HISS run on hexagonal boron nitride, V_B defect, spin state with total moment 1 μB for defect charge -2 and 0 μB for defect charge -3, metastable form of the defect at charge -3 (remark: an unsure charge correction; such values missed their lab check) finished: emission width at 0 K (hole capture at charge -3) = 0.47 eV